DFT results

## dissociation of SiCl₂N(C(CH₃)(NCH₃))(CH₃)* into Me-amd* and SiCl₂* on the Ni-terminated δ-Ni₂Si(100) surface (axes b < a < c), Me-amd: N,N'-dimethylacetamidinate
rev-vdW-DF2 results
length of the breaking N-Si bond in the transition state: 2.33 Å
absolute value of the transition-state imaginary frequency, frozen slab: 101 1/cm
q_ads(TS), net Bader charge: -0.13 e
ZPE correction to the forward barrier: -0.01 eV

## the reaction SiClN(C(CH3)(NCH(CH3)2))(CH(CH3)2)* → iPr-amd* + SiCl* on Si-terminated CoSi2(111), iPr-amd: N,N'-diisopropylacetamidinate
rev-vdW-DF2 results
length of the breaking N-Si bond in the transition state: 2.87 Å
absolute value of the transition-state imaginary frequency, frozen slab: 31 1/cm
q_ads(TS), net Bader charge: -0.51 e
ZPE correction to the forward barrier: -0.05 eV

## the reaction SiN(C(CH3)(NCH3))(CH3)* → Me-amd* + Si* on Ru/Si-terminated CsCl-type RuSi(110), Me-amd: N,N'-dimethylacetamidinate
rev-vdW-DF2 results
remark: the barrier may be far too high, as the path may not begin at the reactant's lowest pose
length of the breaking N-Si bond in the transition state: 2.55 Å
absolute value of the transition-state imaginary frequency, frozen slab: 53 1/cm
q_ads(TS), net Bader charge: -0.18 e
ZPE correction to the forward barrier: -0.03 eV

## the reaction SiN(C(CH3)(NCH3))(CH3)* → Me-amd* + Si* on Si-terminated NiSi2(111), Me-amd: N,N'-dimethylacetamidinate
rev-vdW-DF2 results
length of the breaking N-Si bond in the transition state: 2.32 Å
absolute value of the transition-state imaginary frequency, frozen slab: 101 1/cm
q_ads(TS), net Bader charge: -0.37 e
ZPE correction to the forward barrier: -0.08 eV

## splitting of SiH₂N(CH₃)₂* into N(CH₃)₂* and SiH₂* on the TaSi₂(101̄2) surface with silicon as the outermost layer
rev-vdW-DF2 results
remark: the barrier may be too low, as DFT didn't follow the whole path
length of the breaking N-Si bond in the transition state: 2.82 Å
absolute value of the transition-state imaginary frequency, frozen slab: 79 1/cm
q_ads(TS), net Bader charge: -0.93 e
ZPE correction to the forward barrier: -0.07 eV

## the reaction SiCl2N(CH3)2* → N(CH3)2* + SiCl2* on Si-terminated Mo3Si(110)
rev-vdW-DF2 results
length of the breaking N-Si bond in the transition state: 2.80 Å
absolute value of the transition-state imaginary frequency, frozen slab: 102 1/cm
q_ads(TS), net Bader charge: -0.91 e
ZPE correction to the forward barrier: -0.06 eV